Simulation summary

## CaSc2In4 (No. 139)
DFT-PBEsol results
single-crystal elastic constant C33: 83.14 GPa
single-crystal elastic constant C44: 33.61 GPa
VRH Poisson's ratio: 0.263
speed of sound (longitudinal, polycrystalline): 4.240 km/s
transverse wave speed cT in a polycrystalline solid: 2.405 km/s
Debye temperature from elastic constants: 275.9 K

## In3Y4BN8 (No. 156)
DFT-r2SCAN results
electron band mass: 0.12 mₑ